Calculated properties

According to DFT-r2SCAN, the (110) surface of MoPd8 (I4/mmm) (11.6 Å film) has a density of states within about 0.2 eV of the Fermi energy of 0.880 states/eV per atom. According to OFR2, Sn_Pb in lead(IV) oxide (Pnma) (1-in-8 replacement) (remark: doubtful: it includes the strain energy of another functional's geometry) has a substitution energy E_sub of -2.0 eV. According to DFT-HSE06, a (100)-cut slab of InZnZr2 (film thickness ca. 11 Å, Miller indices {110} in the underlying tetragonal lattice, Sn substitution at the outermost In positions) has an electron work function of 3.9 eV. At the r2SCAN+rVV10 level, the (100) surface of Y2MnAsO8 (I-4m2) (10.6 Å film) shows an EA of 5.1 eV. According to PBEsol+DMFT, Ti substituting for Ca in cubic CaSiO3 perovskite (Pm-3m) (1 in 8) has a largest persistent d-electron local moment in the paramagnet of 1.946 μ_B and a maximum short-time (τ = 0) d-shell moment of 2.017 μ_B. According to MEAM (force field), MnFe2 (P-3m1) has an elastic stiffness c44 of 63.00 GPa, an isotropic Poisson ratio (VRH) of 0.277, a polycrystalline longitudinal elastic wave velocity v_l of 5.685 km s⁻¹, a polycrystalline transverse sound velocity of 3.158 km s⁻¹ and a Debye temperature from elastic constants of 458.5 K. According to HISS, Cd4AsSe2I (I-42m) has a calculated E_gap of 1.5 eV. According to DFT-r2SCAN, Y5Ru4Ni (P4/mmm) has an a-axis length of 3.397 Å, a c-axis length of 16.85 Å, a mass per unit volume of 7.750 g/cm^3, a ⟨d_NN⟩ of 2.920 Å and a separation of the closest pair of atoms of 2.893 Å.